Simulation summary

HSE06 gives MnTe2S6 in C2/m a theoretical electronic band gap of 0.25 eV.

r²SCAN+U shifted to the HSE06 gap gives Fe₃CrSb₂(PO₄)₆ in R3 a RI at 589 nm (polarization ⊥ c) of 1.84 and a refractive index along the c axis at 589 nm of 1.89.

r²SCAN+rVV10 predicts that KSbSeS in P1̄ has a bulk modulus divided by modulus of rigidity of 2.28, a longitudinal wave velocity of 2.92 km s⁻¹, a speed of sound (transverse waves) of 1.54 km s⁻¹, an average speed of sound of 1.72 km s⁻¹, a θ_Debye of 164 K and a minimum phonon thermal conductivity of 0.34 W/m-K.

r²SCAN predicts that Y3PtGa3 in C2/m has an Im ε_inter at ħω = 3 eV of 9.2 and an Im ε_inter at ħω = 5 eV of 9.0.